First-principles data

- Al₄In₃P₄Sb₃ (space group R3m), neutral interstitial aluminum, 42-atom cell, from the pure elements: DFT-PBEsol E_f 0.4 eV
- NTi₃Zn₂ (space group P4₁32), neutral titanium vacancy defect, 24-atom cell, from the pure elements: PET-OMat-S (machine-learned potential) E_f 2.7 eV
- AgCa₂In₈ (space group P4/mmm), neutral indium vacancy defect (site 2 of 3), 33-atom cell, from the pure elements: SevenNet-0 (machine-learned potential) E_f 0.6 eV
- CaLu2O4 (space group Fd-3m), neutral O vacancy, 28-atom cell, from the pure elements: r2SCAN+rVV10 E_f 7.1 eV
- In₂Pd₉Sb (space group P4/mmm), neutral indium-on-palladium antisite (site 4 of 4), 24-atom cell, from the pure elements: PET-MAD-S 1.6 (machine-learned potential) E_f 0.0 eV
- Ti5Pt3Ni2Ge5 (space group C2), neutral Ge vacancy (site 3 of 3), 30-atom cell, from the pure elements: DFT-r2SCAN E_f 4.4 eV
- Ca2Rh3Ni (space group R-3m), neutral H interstitial, 24-atom cell, from the pure elements: vdW-DF (remark: doubtful: it includes the strain energy of another functional's geometry) E_f 0.1 eV
- Hf3ZrS7Se (space group Pm), neutral S vacancy (site 1 of 7), 24-atom cell, from the pure elements: MACE-MPA-0+D3(BJ) (machine-learned potential) E_f 3.8 eV
- Ba2ZnUO6 (space group Fm-3m), neutral Zn-on-Ba antisite, 30-atom cell, from the pure elements: r2SCAN+D3(BJ)-ATM E_f 5.3 eV
- Ta₈W (space group I4/mmm), neutral tantalum vacancy defect (14-fold site), 27-atom cell, W-rich: PET-MAD-S 1.6 (machine-learned potential) E_f 3.3 eV
- FeTa₃W₂ (space group P4/mmm), neutral iron-on-tantalum antisite (8-fold site), 24-atom cell, from the pure elements: vdW-DF-cx (remark: doubtful: it includes the strain energy of another functional's geometry) E_f 1.6 eV
- Cd5ZnS2Te4 (space group P3m1), neutral Te vacancy (site 3 of 4), 48-atom cell, from the pure elements: PET-OMAD-S+D3(BJ) (machine-learned potential) E_f 2.1 eV
- Bi₂Sb₄SeTe₈ (space group P3m1), neutral bismuth-on-antimony antisite (site 2 of 4), 45-atom cell, from the pure elements: rVV10 E_f -0.3 eV
- Hf3TaNb3C7 (space group Cm), neutral C vacancy (site 5 of 7), 42-atom cell, from the pure elements: MACE-MPA-0 (machine-learned potential) E_f 0.8 eV
- Sc2GeSb2Te7 (space group P-3m1), neutral Sb-on-Sc antisite, 36-atom cell, from the pure elements: DFT-r2SCAN (remark: doubtful: it includes the strain energy of another functional's geometry) E_f 2.9 eV
- Al₂C₃Mo₂Ti₃ (space group R3m), neutral carbon vacancy defect (site 3 of 3), 40-atom cell, from the pure elements: r2SCAN+D3(BJ) E_f 2.5 eV
- SiP (space group P-3m1), neutral Si interstitial, 36-atom cell, P-rich: r2SCAN-L (remark: doubtful: it includes the strain energy of another functional's geometry) E_f 3.6 eV
- Mg3Au12In (space group P4/mmm), neutral Au vacancy (site 5 of 5), 32-atom cell, from the pure elements: PET-OMAD-S (machine-learned potential) E_f 0.5 eV
- Cr₂Te₄Zn (space group Fd-3m), neutral chromium vacancy defect, 28-atom cell, from the pure elements: DFT-r2SCAN E_f 2.7 eV
- Ga3AlP2As2 (space group Cmm2), neutral P-on-Ga antisite (site 2 of 2), 32-atom cell, from the pure elements: DFT (LDA) (remark: doubtful: it includes the strain energy of another functional's geometry) E_f 2.5 eV
- ScBiFe2O6 (space group Amm2), neutral Sc-on-Fe antisite, 30-atom cell, from the pure elements: DFT-PBEsol (remark: not the ground state) E_f -5.7 eV
- Cu₂LuSi₂ (space group I4/mmm), neutral silicon vacancy defect, 25-atom cell, from the pure elements: r2SCAN+D3(BJ)-ATM E_f 2.2 eV
- Ge₄Ni₇Y₃ (space group C2/m), neutral yttrium vacancy defect (site 2 of 2), 28-atom cell, from the pure elements: r2SCAN-L (remark: doubtful: it includes the strain energy of another functional's geometry) E_f 3.6 eV
- AlBGaN₃ (space group Cmc2₁), neutral interstitial boron, 24-atom cell, from the pure elements: DFT-r2SCAN E_f 4.7 eV
- NbRu₆Ti (space group P4/mmm), neutral ruthenium vacancy defect (next to 4 Nb and 8 Ru), 32-atom cell, from the pure elements: DFT-r2SCAN E_f 2.0 eV
- HfNiCuIn (space group P-3m1), neutral Cu-on-Ni antisite, 32-atom cell, from the pure elements: DFT-PBEsol E_f 0.4 eV
- AuInNiSn (space group P3m1), neutral tin vacancy defect (site 3 of 3), 36-atom cell, from the pure elements: DFT-r2SCAN (remark: doubtful) E_f 2.0 eV
- CdHg₄Te₈Zn₃ (space group Cmm2), neutral interstitial mercury, 32-atom cell, from the pure elements: r2SCAN+D3(BJ) (remark: doubtful: it includes the strain energy of another functional's geometry) E_f 1.4 eV
- AuCu₂Mg₃Y₃ (space group P31m), neutral gold-on-copper antisite, 27-atom cell, from the pure elements: r2SCAN+D3(BJ) E_f -1.7 eV
- Al₃Cu₂Pt₃ (space group P4mm), neutral platinum-on-aluminum antisite (next to 6 Al, 4 Cu and 2 Pt), 32-atom cell, from the pure elements: DFT-r2SCAN E_f -1.0 eV
- Hf3Sn2Se5Te5 (space group P1), neutral Se vacancy (site 2 of 5), 30-atom cell, from the pure elements: rev-vdW-DF2 (remark: doubtful: it includes the strain energy of another functional's geometry) E_f 0.1 eV
- InGa5N5As (space group Cm), neutral Cu interstitial, 36-atom cell, from the pure elements: SG4 (remark: doubtful: it includes the strain energy of another functional's geometry) E_f 2.2 eV